Simulation summary

With DFT-LDA, we obtain for V3CN2 (P-3m1) a density of states within about 0.4 eV of the Fermi level of 0.721 states/eV per atom.
With DFT-LDA, we obtain for a Ge_Si center in triiron silicide (No. 225) (1 out of 8) a density of states within about 0.4 eV of the Fermi level of 0.985 states/eV per atom, a net spin moment of the cell of 31.77 μB and a largest spin moment on one atom of 2.311 μB.
With GGA-PBEsol, we obtain for an Au_Ru center in Ru₂NiAl₃ intermetallic (No. 65) (25% Au doping, +0.75% biaxial strain in the (001) plane) a density of states within about 0.4 eV of the Fermi level of 0.352 states/eV per atom.
Calculations on a Hᵢ⁰ center in NiAl₂ intermetallic (No. 164) (27-atom host supercell) with GGA-PBEsol yield a density of states within about 0.4 eV of the Fermi level of 0.409 states/eV per atom.
With r2SCAN meta-GGA, we obtain for W substituting for Nb in A15 Nb3Ge (Pm-3n) (1 in 24) (remark: doubtful) a density of states within about 0.4 eV of the Fermi level of 0.896 states/eV per atom.
Calculations on S substituting for N in rock-salt HfN (Fm-3m) (1 in 16) with r2SCAN meta-GGA yield a density of states within about 0.4 eV of the Fermi level of 0.289 states/eV per atom.
Calculations on a neutral Si vacancy in TaNiSi (F-43m) (24-atom cell) with revPBE yield a density of states within about 0.4 eV of the Fermi level of 0.461 states/eV per atom.
With GGA-PBE, we obtain for a V_Te⁰ center (site 2 of 2) in tetraindium tritelluride (No. 166) (28-atom host supercell) a density of states within about 0.4 eV of the Fermi level of 0.392 states/eV per atom.
With GGA-PBE, we obtain for an Al_In center in LuAu₂In intermetallic (No. 225) (dopant: Al, 12.5%) a density of states within about 0.4 eV of the Fermi level of 0.371 states/eV per atom.
Calculations on CGe₅Si₆ (No. 156) with DFT-LDA yield a density of states within about 0.4 eV of the Fermi level of 0.085 states/eV per atom.
Calculations on a v_V⁰ center in vanadium aluminum oxide (V₂AlO₄) (No. 141) (28-atom host supercell) with GGA-PBEsol yield a density of states within about 0.4 eV of the Fermi level of 0.522 states/eV per atom, a spin polarisation near the Fermi level of 18.16 %, a net spin moment of the cell of 1.646 μB and a largest spin moment on one atom of 1.899 μB.
Calculations on a Si_Ge⁰ center (next to 4 Ge) in Ge₃Si₂Sn (No. 156) (24-atom host supercell) with rSCAN (remark: doubtful) yield a density of states within about 0.4 eV of the Fermi level of 0.034 states/eV per atom.
With GGA-PBE, we obtain for As₂In₃N (No. 156) a density of states within about 0.4 eV of the Fermi level of 0.126 states/eV per atom.
Calculations on a N_O center in rutile tungsten dioxide (No. 136) (dopant: N, 25%) with r2SCAN meta-GGA yield a density of states within about 0.4 eV of the Fermi level of 0.427 states/eV per atom.
Calculations on a Mo_Ta center in C15 TaV₂ (1 out of 8) with GGA-PBEsol (remark: doubtful) yield a density of states within about 0.4 eV of the Fermi level of 0.914 states/eV per atom.
Calculations on a V_Zn⁰ center in As₂MgP₄Zn₂ (No. 111) (36-atom host supercell) with r2SCAN meta-GGA yield a density of states within about 0.4 eV of the Fermi level of 0.390 states/eV per atom.
With GGA-PBEsol, we obtain for Li substituting for Cu in CoNiCu (P3m1) (25% Li) a density of states within about 0.4 eV of the Fermi level of 1.014 states/eV per atom, a spin polarisation near the Fermi level of -64.28 %, a net spin moment of the cell of 8.621 μB and a largest spin moment on one atom of 1.679 μB.
Calculations on La substituting for Zr in Zr2TiSe6 (C2/m) (1 in 6) with rev-vdW-DF2 yield a density of states within about 0.4 eV of the Fermi level of 0.258 states/eV per atom.
Calculations on AlGaNP (No. 25) with GGA-PBEsol (remark: doubtful) yield a density of states within about 0.4 eV of the Fermi level of 0.058 states/eV per atom.
With rev-vdW-DF2, we obtain for WTiSe2Te2 (P-6m2) a density of states within about 0.4 eV of the Fermi level of 0.549 states/eV per atom.
With LAK, we obtain for a W_Mo⁰ center (site 1 of 2) in tungsten molybdenum nitride (W₂Mo₃N₅) (No. 187) (40-atom host supercell) a density of states within about 0.4 eV of the Fermi level of 0.531 states/eV per atom.
Calculations on a Ta_Ru⁰ center in TiTaRu₂ intermetallic (No. 123) (32-atom host supercell) with GGA-PBEsol (remark: doubtful) yield a density of states within about 0.4 eV of the Fermi level of 0.566 states/eV per atom.
Calculations on tungsten phosphide (No. 187) with r2SCAN meta-GGA yield a density of states within about 0.4 eV of the Fermi level of 0.346 states/eV per atom.
With GGA-PBE, we obtain for a V_In⁰ center (next to 8 In and 4 La) in LiLaIn₆ intermetallic (No. 123) (32-atom host supercell) a density of states within about 0.4 eV of the Fermi level of 0.465 states/eV per atom.
With r2SCAN meta-GGA, we obtain for MoAl₅ intermetallic (No. 182) a density of states within about 0.4 eV of the Fermi level of 0.175 states/eV per atom.
Calculations on niobium molybdenum sulfide (NbMoS₄) (No. 51) with rev-vdW-DF2 (remark: doubtful) yield a density of states within about 0.4 eV of the Fermi level of 0.460 states/eV per atom.
Calculations on a P_S center in spinel nickel cobalt sulfide (dopant: P, 12.5%) with r2SCAN meta-GGA yield a density of states within about 0.4 eV of the Fermi level of 0.557 states/eV per atom.
Calculations on Bi substituting for Ti (site 1 of 2) in HfWTi2O8 (Pmm2) (1 in 4) with GGA-PBEsol (remark: doubtful: the average over energy may be far from the value at the Fermi level itself, and can even change the other way) yield a density of states within about 0.4 eV of the Fermi level of 0.197 states/eV per atom.
With GGA-PBEsol, we obtain for rutile iridium oxide a density of states within about 0.4 eV of the Fermi level of 0.467 states/eV per atom.
Calculations on Ti2Cd (I4/mmm) with AM05 yield a density of states within about 0.4 eV of the Fermi level of 0.765 states/eV per atom.
With DFT-LDA, we obtain for Ta substituting for Mo (site 4 of 4) in Mo4IrPt3 (Pmm2) (25% Ta) (remark: doubtful: the average over energy may be far from the value at the Fermi level itself, and can even change the other way) a density of states within about 0.4 eV of the Fermi level of 0.644 states/eV per atom.
With DFT-LDA, we obtain for a Mg_Sn center (site 5 of 6) in Ge₃Si₅Sn₆ (No. 1) (1 out of 12) a density of states within about 0.4 eV of the Fermi level of 0.156 states/eV per atom.